1. HfZr4VN6 (Pm): AM05 magnetization M 0.1 μB per atom
2. InSbS3 (Cm), 0.5 GPa: DFT-HSE06 theoretical E_gap 2.1 eV
3. Pb3GeSSe2Te, 2D slab: DFT-PBEsol theoretical lowest direct band-gap energy E_dir 1.093 eV
4. HfZrTi2N4 (Cmmm), +3% isotropic strain within the (001) plane: DFT-PBEsol density of states N(E) averaged over approximately E_F ± 0.2 eV 0.454 states/eV per atom